Simulation summary

| Compound | Theory | Remark | Work of decohesion to relaxed, pristine free surfaces [J/m²] | Ideal brittle fracture energy of the perfect lattice on the GB planes [J/m²] |
|---|---|---|---|---|
| (20-23) twin in WC-type MoP | r²SCAN | not checked against measurements | 3.52 | 4.76 |